Calculated properties

At the r²SCAN+rVV10 level, PaHg₂Cl₅ (space group I4/mmm, no. 139) shows a density of states at the Fermi level with spin-orbit coupling of 0.64 per eV per atom.
At the r2SCAN level, PdLiNaSe₂ (space group Cmc2₁, no. 36) shows an average net Bader charge per Na atom of 0.85 e, an average net Bader charge per Li atom of 0.90 e, an average net Bader charge per Pd atom of 0.01 e and an average net Bader charge per Se atom of -0.88 e.
According to r2SCAN, BaTaS3 (space group Pnma) has a colour parameter L* of 54, an a* of -1, a b* coordinate in CIELAB colour space of -18 and a CIELAB chroma of 18.
At the r2SCAN level, RbYO2 (space group R-3m) shows a main component Vzz of the EFG tensor at O of 0.19 ×10²¹ V/m², an EFG asymmetry parameter η at the O site of 0.00, an abs(CQ) for O of 0.118 MHz and a highest ν_NQR(O) of 0.035 MHz.
According to r2SCAN, InHfCu₂ (space group P6₃/mmc, no. 194) has an interband part of Im ε(ω) at a photon energy of 3 eV of 13 and an interband part of Im ε(ω) at a photon energy of 5 eV of 11.
At the r²SCAN+U+rVV10 level, MnFr₃Br₅ (space group I4/mcm, no. 140) shows an average net Bader charge per Fr atom of 0.85 e, an average net Bader charge per Mn atom of 1.28 e and an average net Bader charge per Br atom of -0.77 e.
According to r²SCAN+rVV10, GaScTe₃ (space group Pnma, no. 62) has a DOS-weighted average of E − E_VBM over occupied Te 5s states of -11.01 eV, a Te 5p PDOS per atom integrated over occupied states of 4.4 and a DOS-weighted average of E − E_VBM over occupied Te 5p states of -2.43 eV.
At the r2SCAN level, ZnZr₂Ge₂ (space group C2/m, no. 12) shows a real part of the dielectric function at 633 nm of 5.2 and an ε″(633 nm) of 21.
According to r2SCAN, Al₆RhSi₂ (space group P6̄2m, no. 189) has a ⟨V_Bader⟩(Rh) of 33.6 Å3, a ⟨V_Bader⟩(Al) of 8.6 Å3 and a ⟨V_Bader⟩(Si) of 28.5 Å3.
According to r2SCAN, ZnRhLa₃ (space group C2/m, no. 12) has a La 5d PDOS per atom integrated over occupied states of 2.3, a La 5d-band center vs. EF (occupied states) of -1.57 eV, a La 4f PDOS per atom integrated over occupied states of 0.2, a La 4f-band center vs. EF (occupied states) of -1.52 eV, a Rh 4d PDOS per atom integrated over occupied states of 8.3 and a Rh 4d-band center vs. EF (occupied states) of -2.77 eV.
At the r2SCAN level, SnPd₆Mg (space group P4/mmm, no. 123) (remark: metallic, and in good metals electrons carry most of the heat) shows a B/G of 3.67, a P-wave velocity VP of 4.51 km/s, a shear wave velocity of 2.02 km/s, an average acoustic velocity of 2.28 km/s, a Debye temp. of 271 K and a minimum phonon thermal conductivity of 0.76 W m⁻¹ K⁻¹.
According to r2SCAN, AlZrMg₂ (space group P4/mmm, no. 123) has a free-carrier plasma energy without interband screening of 4.33 eV, a lowest unscreened intraband plasma energy over electric-field directions of 3.61 eV, an energy of the lowest-lying plasmon of 13.90 eV, an absorptance averaged over the solar spectrum in the opaque limit of 46 %, a light transmittance τv of a 10 nm layer of 26 % and an energy width ΔE of the hyperbolic window of 0.00 eV.
According to r2SCAN, Ta2CoRh5 (space group Pbam) has a volume per atom of 14 Å^3/atom.
At the r2SCAN level, Co7Rh (space group P-6m2) shows a total magnetic moment per atom of 1.7 μB/atom.
At the r2SCAN level, Na₂Te₂O₅ (space group C2/c, no. 15) shows a 46 component of the elastic stiffness tensor in Voigt notation of 0.2 GPa.
At the r2SCAN level, Zn₃Pd₄Y₂ (space group Cmce, no. 64) shows a nearest-neighbour bond length d(Pd–Zn) of 2.50 Å and a nearest-neighbour bond length d(Y–Pd) of 2.97 Å.